Computed values

CrCo3Si4 (space group R3); PBEsol; volume: 11.0 Å³ per atom
Bi2RuAlO6 (space group Fm-3m, no. 225); PBEsol (remark: doubtful); largest spin moment on one atom: 0.417 μB